{"compound": "homogeneous gas-phase silylation step InCl₃ + Si₂Cl₆ → In(SiCl₃)Cl₂ + SiCl₄", "method": "ωB97M-V//ωB97X-D3(BJ)", "remark": "not checked against measurements", "heat of reaction ΔH at 298 K [kJ/mol]": -25.9, "ΔGr at 1 bar and 100 °C [kJ/mol]": -28.7, "ΔGr at 1 bar and 200 °C [kJ/mol]": -29.7, "ΔGr at 1 bar and 300 °C [kJ/mol]": -30.7, "ΔGr at 1 bar and 400 °C [kJ/mol]": -31.7}
{"compound": "a-In-Zn-O (cation ratio In:Zn = 5:1)", "system": "O atom (bonded to 4 In at 2.12 to 2.38 Å) (the higher in coupling of 2 such), pristine, quenched model 7", "method": "LAK on r2SCAN geometries", "remark": "such values missed their lab check; a learned potential made the glass", "¹⁷O quadrupolar coupling constant C_Q [MHz]": -1.21}